O2 group replacing one Se atom in a suspended 1T-SnSe2 monolayer was studied in HSE (remark: the same atoms are lower as another defect; such values missed their lab check), where its ε(2+/0) − Ev equals 0.26 eV, its Ec − ε(2+/0) equals 1.26 eV and its (+2/0) transition level referenced to vacuum equals -6.32 eV.
Within G0W0@r2SCAN + r2SCAN relaxation energies, Co(i) in Al3 N4 Y1 (space group Cm, No. 8) (atomically ordered alloy) (remark: a lower state may be missing; less sure for a partly filled d or f shell; an unsure finite-size correction; a charge may not be stable; the host's gap may be too narrow; not converged with the cell's size; not checked against measurements) is found to have an ε(3+/2+) − Ev of 1.17 eV.
Within HISS, Mg on Si's site next to interstitial H in alpha-quartz SiO2 (space group P3221) (net spin 1 μB at charge 0 and 0 μB at charge -1) (remark: this method missed its lab check) is found to have an ε(0/−) − Ev of 2.52 eV and an Ec − ε(0/−) of 6.46 eV.
Al(W) in tungstenite (tungsten disulfide) (space group P63/mmc, No. 194) was studied in DD-RSH-CAM (remark: a lower state may be missing; this method missed its lab check), where its ε(0/−) − Ev equals 0.35 eV, its Ec − ε(0/−) equals 1.27 eV, its ε(−/2−) − Ev equals 0.96 eV and its Ec − ε(−/2−) equals 0.66 eV.
Cr(B) in cubic boron nitride (most stable geometry for each charge state) was studied in HSE (remark: not checked against measurements), where its ε(0/−) − Ev equals 4.32 eV, its pressure coefficient of the (0/-1) transition level relative to the valence band maximum equals 9 meV/GPa and its d[EC − ε(0/-1)]/dP equals -5 meV/GPa.
Within HSE, Ag(Ge) in germanium (M_tot = 0 μ_B at q = +1, M_tot = 1 μ_B at q = 0) (remark: the spin is unsure) is found to have an ε(+/0) − Ev of 0.07 eV and an Ec − ε(+/0) of 0.72 eV. As measured, Ge (Fd-3m) has a defect level above the valence band of 0.035 eV (for Ag, donor, +/0, substitutional, DLTS) and a defect level above the valence band of 0.035 eV (for Ag, donor, substitutional, DLTS).
Within HSE, Hf(Ca) in calcium fluoride (space group Fm-3m, No. 225) (remark: spin-orbit coupling matters here, and is left out; less sure for a partly filled d or f shell; the host's gap may be too narrow) is found to have an ε(2+/+) − Ev of 6.99 eV, an Ec − ε(2+/+) of 2.46 eV, an ε(−/2−) − Ev of 9.14 eV and an Ec − ε(−/2−) of 0.31 eV.
Within r2SCAN+rVV10 with HSE06 band edges, B(Se) in As1 Ge1 Se1 (space group Pnna, No. 52) (remark: a charge may not be stable) is found to have an ε(−/2−) − Ev of 1.98 eV, an Ec − ε(−/2−) of 0.29 eV, an ε(2−/3−) − Ev of 2.21 eV and an Ec − ε(2−/3−) of 0.05 eV.
Within r2SCAN+rVV10, Ag_W in free-standing monolayer 2H-WSe2 (remark: such values missed their lab check) is found to have an ε(+/0) − Ev of 0.17 eV, an Ec − ε(+/0) of 1.53 eV, a (+1/0) transition level referenced to vacuum of -5.18 eV, an ε(0/−) − Ev of 1.02 eV, an Ec − ε(0/−) of 0.68 eV and a (0/-1) transition level referenced to vacuum of -4.32 eV.
Re(Si) in alpha-silicon nitride (substitutional on Wyckoff letter c (multiplicity 6), nitrogen coordination number 4, mean neighbour distance 1.74 Å) was studied in DD-RSH-CAM (remark: spin-orbit coupling matters here, and is left out; less sure for a partly filled d or f shell), where its ε(−/3−) − Ev equals 6.07 eV and its Ec − ε(−/3−) equals 1.18 eV.
Within r²SCAN, Mn(Si) in zinc-blende SiGe (ordered compound, not a random alloy, M_tot(q = 0) = 3 μB, M_tot(q = -1) = 4 μB) (remark: may be a broken-symmetry spin state; this method missed its lab check) is found to have an ε(0/−) − Ev of 0.33 eV and an Ec − ε(0/−) of 0.44 eV.
As(Ba) in tetragonal barium titanate was studied in r2SCAN with HSE06 band edges (remark: the perfect host is probably unstable at 0 K; a charge may not be stable; the carriers may be the host's own; the host's gap is unsure), where its ε(3+/2+) − Ev equals 0.23 eV and its Ec − ε(3+/2+) equals 3.07 eV.
The (B(Si)–V(Si)) defect complex in silicon (M_tot = 1 μ_B at q = 0, M_tot = 2 μ_B at q = -1) was studied in DD-r2SCAN (remark: the spin is unsure), where its ε(0/−) − Ev equals 0.69 eV and its Ec − ε(0/−) equals 0.46 eV.
Interstitial Fe in monoclinic HfO2 (space group P21/c) was studied in DD-RSH-CAM (remark: a lower state may be missing; less sure for a partly filled d or f shell; this method missed its lab check), where its ε(3+/2+) − Ev equals 1.82 eV, its Ec − ε(3+/2+) equals 4.96 eV, its ε(2+/+) − Ev equals 4.90 eV, its Ec − ε(2+/+) equals 1.88 eV, its ε(+/0) − Ev equals 5.78 eV and its Ec − ε(+/0) equals 1.01 eV.
Ti(i) in rhombohedral aluminum fluoride was studied in HSE (remark: a lower state may be missing; the guest may have taken a host atom's site; less sure for a partly filled d or f shell; the carriers may be the host's own; a charge may not be stable; the host's gap may be too narrow; this method missed its lab check), where its ε(4+/3+) − Ev equals 1.81 eV and its Ec − ε(4+/3+) equals 8.73 eV.
Interstitial Na in cubic Sc2O3 (space group Ia-3) was studied in r2SCAN with HSE06 band edges (remark: a lower state may be missing; the carriers may be the host's own; the host's gap may be too narrow; the carriers probably lie mostly on the host's atoms), where its ε(+/0) − Ev equals 4.92 eV and its Ec − ε(+/0) equals 0.77 eV.
Within HSE, the (Li(Ga)–F(i)) defect complex in gallium nitride (most stable geometry for each charge state) (remark: the pair may not be bound; not checked against measurements) is found to have an ε(2−/3−) − Ev of 2.38 eV, a pressure coefficient of the (-2/-3) transition level relative to the valence band maximum of 9 meV/GPa and a d[EC − ε(-2/-3)]/dP of 29 meV/GPa.
Within HSE, Co(i) in Al7 In1 N8 (space group Cm, No. 8) (atomically ordered alloy) (remark: a lower state may be missing; less sure for a partly filled d or f shell; a charge may not be stable; the host's gap may be too narrow; this method missed its lab check) is found to have an ε(0/−) − Ev of 4.50 eV and an Ec − ε(0/−) of 0.05 eV.
Within rev-vdW-DF2, substitutional In on the Ge site in a freestanding puckered GeS monolayer (remark: such values missed their lab check) is found to have an ε(+/0) − Ev of 0.33 eV, an Ec − ε(+/0) of 1.33 eV, a (+1/0) transition level referenced to vacuum of -4.83 eV, an ε(0/−) − Ev of 0.69 eV, an Ec − ε(0/−) of 0.96 eV and a (0/-1) transition level referenced to vacuum of -4.46 eV.
Within DD-RSH-CAM, interstitial Co in ZrO2 (space group Pca21) (remark: a lower state may be missing; less sure for a partly filled d or f shell; this method missed its lab check) is found to have an ε(0/−) − Ev of 6.07 eV and an Ec − ε(0/−) of 0.40 eV.
Within r2SCAN with HSE06 band edges, P on Mg's site in rutile MgF2 (space group P42/mnm) (remark: an unsure finite-size correction; the host's gap may be too narrow) is found to have an ε(3+/+) − Ev of 3.46 eV, an Ec − ε(3+/+) of 6.00 eV, an ε(2−/3−) − Ev of 8.61 eV and an Ec − ε(2−/3−) of 0.86 eV.
Within G0W0@r2SCAN + r2SCAN relaxation energies, N(C) in diamond (carbon) (remark: the host's gap may be too narrow; not converged with the cell's size; not checked against measurements) is found to have an ε(+/0) − Ev of 3.84 eV and an ε(0/−) − Ev of 4.97 eV. Experimentally, C (diamond, Fd-3m) has a defect level below the conduction band of 1.7 eV (for N, donor, deep level).
Within r2SCAN with HSE06 band edges, C on O's site in tetragonal PbTiO3 (space group P4mm) (on the 2c site with 2 Ti neighbours at a mean 1.97 Å) (remark: the host's gap is unsure) is found to have an ε(4+/2−) − Ev of 1.72 eV and an Ec − ε(4+/2−) of 1.33 eV.
Within DD-RSH-CAM + a hydrogenic model with r2SCAN's band mass, Si on Al's site in rhombohedral LaAlO3 (space group R-3c) (remark: r2SCAN misplaces the host's 4f levels; the host's gap may be too wide; this method missed its lab check) is found to have an ε(+/0) − Ev of 6.37 eV and an Ec − ε(+/0) of 0.01 eV.